DFT results

formula & symmetry & system & functional & result \\
\hline
Y$_{3}$IrCu$_{2}$Al$_{3}$ & No. 189 & - & PET-OMat-S (machine-learned potential) & Hill-averaged shear modulus G$_{H}$ 31.13 GPa; polycrystalline Young's modulus (Hill) 83.29 GPa; c$_{11}$ 121.9 GPa; c$_{12}$ 51.49 GPa; c$_{13}$ 79.16 GPa; c$_{33}$ 110.8 GPa \\
AsSI & P3m1 & - & HSE06+D3 & calculated band gap 2.1 eV \\
Ti$_{2}$TaMo$_{3}$ & No. 10 & - & EAM (force field) & lowest ω$_{opt}$(Γ) (< 0 if imaginary) 86.08 1/cm \\
Mg$_{2}$ZnN$_{2}$ & No. 139 & +2% uniaxial strain along [100] & vdW-DF-C09 & strain-induced change in total energy 3.747 meV per atom; σ$_{uniaxial}$ (tensile > 0) 4.947 GPa \\